r²SCAN with semicore states run on InGaZnO4 with an amorphous structure, Zn atom (bonded to 4 O at 1.90 to 2.25 Å), quenched sample no. 4, free of defects (remark: such values missed their lab check; a learned potential made the glass; the sign means little, as η is near 1) finished: quadrupole coupling C_Q of ⁶⁷Zn = -28.6 MHz